Computed values

the aqueous cleavage of the Ge-O bond of Ge(OH)3-OGe(OH)3 (a cluster model of GeO2) by two HF, 3 further explicit waters, etchant at 1 mol/L, its parts already together, associative path by r2SCAN-D4/SMD//B3LYP-D4 (remark: this method missed its lab check) => Gibbs energy of the reactant complex relative to the separated reactants (25 °C) 7.7 kJ/mol, Gibbs energy of the first transition state relative to the separated reactants (Ge-F forms and 2 H transfers, 25 °C) 20.5 kJ/mol, Gibbs energy of the first intermediate relative to the separated reactants (adduct, 25 °C) 4.4 kJ/mol, Gibbs energy of the second intermediate relative to the separated reactants (adduct, 25 °C) 1.1 kJ/mol, Gibbs energy of the third transition state relative to the separated reactants (Ge-O breaks, 25 °C) 16.5 kJ/mol, Gibbs energy of the product complex relative to the separated reactants (25 °C) -12.8 kJ/mol
clean Si(001)-2x1, Sb top layer, reaction Bi (adatom) + Sb (top layer) → Bi (top layer) + Sb (adatom) (incorporation of an adatom), 2.36 nm² cell by rev-vdW-DF2//r2SCAN+rVV10 (remark: not checked against measurements; includes a rearrangement of the surface) => incorporation energy (negative if favourable) 0.20 eV